Calculated properties

Q: What does Meep, on r2SCAN+U with the gap of HSE06 give for Ca₂Mn₃O₈ [C2/m]?
A: The wire-grid polarisation extinction ratio for 365 nm light is 0.4 dB and the wire-grid polarizer transmittance at 365 nm is 96 %.

Q: What does Meep, on r2SCAN give for B20 PtAl?
A: The wire-grid polarisation extinction ratio for 365 nm light is 32.0 dB and the wire-grid polarizer transmittance at 365 nm is 65 %.

Task: estimate the Meep, on r2SCAN result for PuNi3-type YNi₃.
Answer: wire-grid polarisation extinction ratio for 365 nm light 25.2 dB and wire-grid polarizer transmittance at 365 nm 66 %

Task: estimate the Meep, on r2SCAN+rVV10 with the gap of G₀W₀@r2SCAN result for CdInSbTe [R3m] (gap: G0W0, wavelength: 365, period: 100, width: 30, height: 150).
Answer: wire-grid polarisation extinction ratio for 365 nm light 23.9 dB and wire-grid polarizer transmittance at 365 nm 68 %

Q: What does Meep, on r2SCAN+U with the gap of HSE06 give for CsCrV₂O₇ [P2/c]?
A: The wire-grid polarisation extinction ratio for 365 nm light is 1.4 dB and the wire-grid polarizer transmittance at 365 nm is 93 %.

Task: estimate the Meep, on r2SCAN+rVV10 with the gap of HSE06 result for Tl₂MnCl₄ [I4/mmm].
Answer: wire-grid polarisation extinction ratio for 365 nm light 0.0 dB and wire-grid polarizer transmittance at 365 nm 96 %

Q: What does Meep, on r2SCAN give for La3Ni2Ge2 [Immm]?
A: The wire-grid polarisation extinction ratio for 365 nm light is 23.5 dB and the wire-grid polarizer transmittance at 365 nm is 65 %.

Task: estimate the Meep, on r2SCAN result for Bi₅Zr₂O₁₂ [C2/m].
Answer: wire-grid polarisation extinction ratio for 365 nm light 4.3 dB and wire-grid polarizer transmittance at 365 nm 88 %

Task: estimate the Meep, on r2SCAN result for CoPtAl [Cmcm].
Answer: wire-grid polarisation extinction ratio for 365 nm light 23.4 dB and wire-grid polarizer transmittance at 365 nm 65 %

Task: estimate the an index that was given by hand result for 1T-titanium ditelluride [P3̄m1] (gap: HSE06, wavelength: 365, period: 100, width: 30, height: 150) (remark: with an index that was given by hand).
Answer: wire-grid polarisation extinction ratio for 365 nm light 40.1 dB, wire-grid polarizer transmittance at 365 nm 63 %, n (film, λ = 365 nm) 3.29 and film extinction coefficient at 365 nm 2.80

Task: estimate the Meep, on r2SCAN result for Y₂HfN₃ [Immm].
Answer: wire-grid polarisation extinction ratio for 365 nm light 9.2 dB and wire-grid polarizer transmittance at 365 nm 79 %

Q: What does Meep, on r2SCAN give for Mg₃Zn₂Ga₃ [Pmmm]?
A: The wire-grid polarisation extinction ratio for 365 nm light is 28.0 dB and the wire-grid polarizer transmittance at 365 nm is 83 %.